Computed values

B5N4P in I-4, +1.6% uniaxial strain along [001] | r2SCAN meta-GGA | strain averaged over the two transverse directions: -0.284 %
KLi2VO4 in I-42m, at 2.5 GPa | DFT (PBEsol) | frequency of the lowest Γ-point optical mode (negative values denote imaginary frequencies): 163.8 1/cm | average high-frequency dielectric constant: 3.318 | zero-frequency electronic refractive index (directional average): 1.822 | birefringence Δn (n_e − n_o): 0.043
Ni2CuGa in P4/mmm, +4.5% shear strain between [110] and [001] | r2SCAN meta-GGA (remark: doubtful) | mean Fermi speed: 3.957 10⁵ m/s
Ga3AlAs3Sb in Amm2 | DFT (PBEsol) | average volume per atom: 24.1 Å³ per atom
In2Al2NP3 in P3m1 | DFT (PBEsol) | calculated band gap E_g: 0.00 eV
Ga4AlAs3N2 in C2, at 16 GPa | HSE06 hybrid DFT | average volume per atom: 15.3 Å³ per atom
WNi3 in I4/mmm | AM05 | average volume per atom: 11.4 Å³ per atom
In5GaP4Bi2 in P3m1 | r2SCAN meta-GGA | average volume per atom: 28.6 Å³ per atom